DFT results

We ran HSE06 on Fe on Se's site in free-standing monolayer 2H-MoSe2 (remark: such sites, shapes and spins missed their lab check) and found that its dNN(Fe–Mo), q = -1 is 2.61 angstrom and its net atomic charge of Fe from Bader analysis, charge state -1 is 0.43 e. We ran HSE06 + Boltzmann transport with a constant relaxation time on La2CCl (R-3m) (r2SCAN structure) (remark: the same calculation in r2SCAN missed its lab check on Hall coefficients for a constant mean free path; so anisotropic that a polycrystal's value can lie far from the mean) and found that its ordinary low-field Hall coefficient RH for B ∥ a at 295 K (negative for electrons) is -5.06 ×10⁻¹⁰ m³/C, its 295 K low-field ordinary Hall coefficient (B along c, electrons negative, holes positive) is -4.51 ×10⁻¹⁰ m³/C and its directionally averaged low-field Hall coefficient R0 at T = 295 K is -4.88 ×10⁻¹⁰ m³/C. We ran ωB97M-V//ωB97X-D3(BJ) on gaseous Ru(allyl)2(cod) (name: bis(allyl)(1,5-cyclooctadiene)ruthenium) and found that its Ru 4d contribution to the hole orbital after ionisation without geometry relaxation is 48 %, its C 2p contribution to the hole orbital after ionisation without geometry relaxation is 44 %, its H 1s contribution to the hole orbital after ionisation without geometry relaxation is 5 % and its r_rms (ionized orbital, vertical ionization) is 1.9 angstrom. We ran r²SCAN + Landauer transport on interstitial O at the 52.2° Σ75 asymmetric GB in bcc Mo with (3 -4 0)/(2 -11 10) planes (site ranked 3 of 142 from the most stable by a learned potential, 0.67 solute atoms per nm²) (remark: this method missed its lab check on pure metals' clean boundaries) and found that its solute contribution to the specific grain boundary resistance is 0.023 fΩ m², its specific resistance is 0.967 fΩ m², its average reflection probability R for electrons incident from the (3 -4 0) grain is 53.6 %, its average reflection probability R for electrons incident from the (2 -11 10) grain is 52.9 % and its Landauer–Büttiker conductance per unit area is 0.5505 ×10¹⁵ S/m². We ran r²SCAN-D4//ωB97X-D3(BJ) on the removal of NH3 from gaseous Pt(CO)3(NH3) to leave Pt(CO)3 (remark: not checked against measurements) and found that its BDE at 0 K is 0.31 eV. When the SiF(ads) layer on TiSi(210) (Si-term., b < c < a) (0.97 nm² cell) is calculated with rev-vdW-DF2 (remark: lies above a mixture of thinner and denser layers in rev-vdW-DF2), the φ (coverage 4.1 nm⁻²) is 5.83 eV and the mean net charge per adsorbate from Bader analysis, coverage 4.1 per nm² is -0.27 e. We ran r²SCAN+rVV10 on the reaction Si-C + HCl → Si-Cl + H-C of one molecule with one Si-C bond in hydrogenated amorphous silicon carbonitride (a-SiCN:H, 39 at.% H, Si36N22C28H54 cell) (at one 1.92 Å bond picked for a low transition state, with the attacked Si bonded to 2 N and 2 C, and the leaving C to 1 H and 3 Si at angles of 93°, 102° and 146° to the bond) (remark: this method missed its lab check on reaction energies; the glass is a bond-switching model) and found that its reaction free energy (25 °C, 1 bar of each gas) is -0.46 eV, its reaction free energy (400 °C, 1 bar of each gas) is 0.14 eV and its reaction free energy (900 °C, 1 bar of each gas) is 0.93 eV. We ran G0W0 from r²SCAN + r²SCAN relaxation energies on a ruthenium dopant on a tungsten site (RuW) in monoclinic WO3 (P21/c) (remark: less sure for a partly filled d or f shell; a charge may not be stable; the host's gap is unsure; not converged with the cell's size; not checked against measurements) and found that its E(2+/+) - E_VBM is 0.87 eV. We ran r²SCAN on a gold interstitial defect (Au(i)) in 4H-SiC (remark: the guest may have taken a host atom's site; this charge state isn't settled) and found that its net atomic charge of Au from Bader analysis, defect charge state +3 is 0.08 e. When I2 adsorbed on Al-terminated γ-TiAl(110) is calculated with RPBE//rev-vdW-DF2 (remark: the same calculation in rev-vdW-DF2 missed its lab check on binding energies), the Gibbs adsorption energy within the harmonic approximation at 200 °C and 10 Pa is 0.25 eV, the Gibbs adsorption energy within the harmonic approximation at 300 °C and 10 Pa is 0.48 eV and the Gibbs adsorption energy within the harmonic approximation at 400 °C and 10 Pa is 0.71 eV. We ran LDA on indium-doped AlN, rocksalt phase, doping level 25% of cation sites (stress-free, one quasi-random Al36In12N48 cell) (remark: the same calculation in r2SCAN+rVV10 missed its lab check) and found that its E − Ewz is 445.0 meV per formula unit. We ran rev-vdW-DF2//r²SCAN+rVV10 on the removal of one surface atom as SiO(g) on H-passivated Si0.5Ge0.5(100)-2×1 (1 H/dimer atom) at an added O coverage of 19.6 atoms nm⁻² (1.23 nm² cell) (remark: not checked against measurements; a rebuilt layer, which a real surface needn't reach; an upper bound; one random arrangement of the alloy) and found that its ΔE_rem (minimum over sites found, any ligands supplied by the surface) is 4.09 eV. When HfI4 adsorbed on a full inhibitor layer of butylphosphonic acid (bound by BuPO3H2 + OH* → PC4H10O3* + H2O; 3.3 per nm²) on amorphous HfO2 film surface with an areal OH density of 6.7/nm² (1.19 nm² cell, gas at 10 Pa) is calculated with transition-state theory on rev-vdW-DF2//r²SCAN+rVV10 (remark: not checked against measurements; one patch of a glass that a learned potential made; with estimated vibrations), the log10 of the equilibrium site occupancy (fraction of sites) by the intact molecule at 250 °C, neglecting reactions is -9.8. We ran PBEsol on Gd,Sc-codoped t-ZrO2 (P42/nmc) with 3.12% Gd and 3.12% Sc on the cation sublattice and 1.56% of O sites vacant for charge compensation (stress-free, one quasi-random Zr30GdScO63 cell) (remark: the same calculation in r2SCAN+rVV10 missed its lab check) and found that its εr^S (static, mean) is 48.0, its smallest principal value of εr^S (static) is 21.2, its intermediate principal static dielectric constant (strain-clamped) is 57.7 and its greatest principal value of the static relative permittivity tensor at zero strain change is 65.1. We ran r²SCAN on Pt_Ta substitutional defect in amorphous Ta4N5 (mean over sites) (remark: not checked against measurements; a learned potential made the glass; some hops don't start from their lowest state; some hops differ from the host atom's; sites were chosen for an easy hop of the host's atom) and found that its E_bind to an adjacent Ta vacancy (> 0 for attraction) is -0.29 eV. We ran PBEsol on wurtzite-type Al0.67Sc0.33N with indium substituted on 16.7% of the cation sites (stress-free, one quasi-random Al24Sc16In8N48 cell, lowest unconstrained path found for polarization reversal in 48 formula units) (remark: not checked against measurements) and found that its barrier height for polarization switching is 71.6 meV per formula unit. When the gas-phase ligand exchange Ru(C2H5)Cp(CO)2 + AlI3 → RuCpI(CO)2 + Al(C2H5)I2 is calculated with ωB97X-D3(BJ), the length of the reacting Ru–C bond in the first reactant is 2.13 angstrom, the Mayer bond order of the reacting Ru-C bond in the first reactant is 0.91, the q(Ru) (Hirshfeld, reactant 1) is 0.33 e, the r(Al-I) for the reacting bond of reactant 2 is 2.43 angstrom, the Mayer bond order of the reacting Al-I bond in the second reactant is 1.29 and the aluminum partial charge in reactant 2 (Hirshfeld scheme) is 0.35 e. When the reaction CH3CC* + O* → CH2CC* + OH* on the Ru(0001) surface is calculated with harmonic transition-state theory on optB88-vdW//rev-vdW-DF2 (remark: the same calculation in rev-vdW-DF2 missed its lab check on barriers), the log10 k_fwd (s⁻¹ per site, unit coverages) at 200 °C is -2.5, the log10 k_fwd (s⁻¹ per site, unit coverages) at 300 °C is 0.1, the log10 k_fwd (s⁻¹ per site, unit coverages) at 400 °C is 1.9 and the log10 of the reverse rate constant in s⁻¹ at 300 °C, per site at unit coverages is 7.5. When TiSi2 (Fddd) (0.2 at.% excess Si, with a the shortest axis and c the longest) is calculated with PBEsol + transition-state theory with r²SCAN vibrations (remark: the same calculation in r2SCAN missed its lab check on diffusion in compounds; leaves out a mechanism that could be faster; a lower path may exist), the activation energy for net-transport (not tracer) diffusion of Ti along the b axis at 300 °C is 4.48 eV, the log10 of the mass-transport (non-tracer) diffusion coefficient of Ti along the b axis in cm²/s at 100 °C is -62.6, the log10 of the mass-transport (non-tracer) diffusion coefficient of Ti along the b axis in cm²/s at 300 °C is -41.4 and the log10 of the mass-transport (non-tracer) diffusion coefficient of Ti along the b axis in cm²/s at 400 °C is -35.6. We ran r²SCAN on the (110) surface of NbAl3 (I4/mmm) (D022 structure, 16.3 Å slab, relaxed in the 1×1 cell, cut between atomic planes 1.35 Å apart, with Al outermost on one side and Nb and Al on the other, on the side cut with Al outermost, for the Nb atom 1.22 Å below the outermost atom) (remark: r2SCAN probably overstates the clean faces' magnetism) and found that its atomic displacement along the outward surface normal from the bulk-truncated position is 0.02 angstrom, its displacement parallel to the surface from the ideal bulk site is 0.01 angstrom, its Bader charge is -0.18 e and its minimum Nb-Al distance is 2.717 angstrom. We ran scalar-relativistic r²SCAN on an isolated neutral Be–Cd atom pair (lowest electronic state found, the interaction energy over the bare nuclei's repulsion) (remark: not checked against measurements) and found that its Coulomb screening function at an internuclear distance of 0.4 Å is 0.112, its Coulomb screening function at an internuclear distance of 0.45 Å is 0.0922, its Coulomb screening function at an internuclear distance of 0.5 Å is 0.0770, its Coulomb screening function at an internuclear distance of 0.6 Å is 0.0554, its Coulomb screening function at an internuclear distance of 0.7 Å is 0.0397 and its Coulomb screening function at an internuclear distance of 0.8 Å is 0.0277. We ran LDA on r²SCAN+rVV10 geometries on a free-standing (10-10) film of 6 cation layers cut from wurtzite (P63mc) GaN (bare) (remark: not checked against measurements) and found that its surface energy per unit area (mean of both faces) is 1.92 J/m², its E_rel (ref. bulk WZ, P63mc) is 329.2 meV per cation and its magnitude of the vacuum-level offset between the two faces is 0.00 eV. We ran r²SCAN with HSE06 band edges on interstitial Ar in monoclinic ZrO2 (P21/c) (remark: the carriers may be the host's own; a lower state may be missing) and found that its ZPL (e⁻ capture at q = +2) is 3.33 eV and its reorganisation energy λ for electron capture by a centre of charge +2 is 3.03 eV. We ran scalar-relativistic r²SCAN on an isolated neutral Cl–Lu atom pair (lowest electronic state found, classical scattering by the repulsive part of the potential, Cl striking Lu at rest, by laboratory energy) (remark: not checked against measurements) and found that its nuclear contribution to the stopping cross section at 120 eV is 139 eV Å², its nuclear contribution to the stopping cross section at 361 eV is 254 eV Å², its nuclear contribution to the stopping cross section at 1203 eV is 447 eV Å² and its nuclear contribution to the stopping cross section at 3608 eV is 695 eV Å². When layered hexagonal (held flat) ZnO with Be on 41.7% of the cation sites (stress-free, one quasi-random Zn28Be20O48 cell) is calculated with LDA (remark: not checked against measurements), the lattice parameter a is 3.052 angstrom and the unit-cell parameter c is 4.706 angstrom. We ran rev-vdW-DF2//r²SCAN+rVV10 on the removal of one surface atom as H2O(g) on clean (100) surface of MgO following HCl adsorption to a coverage of 5.7 molecules/nm² (1.41 nm² cell) (remark: not checked against measurements; a rebuilt layer, which a real surface needn't reach; an upper bound) and found that its ΔE_rem (minimum over sites found, any ligands supplied by the surface) is 2.12 eV. We ran scalar-relativistic r²SCAN on an isolated neutral Ru–Ir atom pair (lowest electronic state found, positive if the Ir end is positive) and found that its dipole moment function μ(R) at R = 1.5 Å is 0.30 D, its dipole moment function μ(R) at R = 1.6 Å is 0.38 D, its dipole moment function μ(R) at R = 1.8 Å is -1.47 D and its dipole moment function μ(R) at R = 2 Å is -1.20 D. When the elementary step HfNCl3* → HfNCl2* + Cl* at the Hf/N-terminated (100) surface of HfN is calculated with optB88-vdW//rev-vdW-DF2 (remark: the same calculation in rev-vdW-DF2 missed its lab check; the program warned about an electronic state), the barrier height from the adsorbed reactant to the transition state is 0.61 eV. When acetic acid adsorbed on α-cristobalite SiO2(101) with 4.9 F per nm² (coverage 0.61 per nm², intact) is calculated with RPA@PBEsol//r²SCAN+rVV10 (remark: not checked against measurements), the adsorbate binding energy Eb (more negative = stronger binding) is -0.41 eV. When an O atom (bonded to 2 In and 2 Zn; 4.00 Å from the defect) at an O vacancy holding two H (charge +2; as one H on metal and a hydroxyl; the missing O was bonded to 3 Ga; nearest metals Ga at 1.6 Å, Ga at 2.1 Å, Ga at 2.7 Å, Ga at 2.9 Å and In at 3.4 Å) in amorphous InGaZnO4 (cooled at 3 K/ps) is calculated with HSE06 on r²SCAN geometries (remark: such values missed their lab check; a learned potential made the glass; includes a lasting rearrangement of the glass), the nuclear quadrupole coupling constant C_Q of ¹⁷O is -2.14 MHz. When the gas-phase reaction [BeH2]2 → 2 BeH2 is calculated with a collision-limit estimate on CCSD(T)//PBE0-D3(BJ) (remark: not checked against measurements), the log10 of the upper-bound first-order rate constant (s⁻¹) in the high-pressure limit at 200 °C is 1.7, the log10 of the upper-bound first-order rate constant (s⁻¹) in the high-pressure limit at 300 °C is 4.2 and the log10 of the upper-bound first-order rate constant (s⁻¹) in the high-pressure limit at 400 °C is 6.0. We ran RPBE//r²SCAN+rVV10 on Cu(100) slab, initially bare, with Cl surface coverage of 11.8 atoms per square nanometre (1.01 nm² cell) (remark: a rebuilt layer, which a real surface needn't reach; r2SCAN+rVV10 missed its lab check on level shifts) and found that its vacuum level relative to the Fermi level is 5.61 eV and its work-function difference, modified minus unmodified surface is 1.27 eV.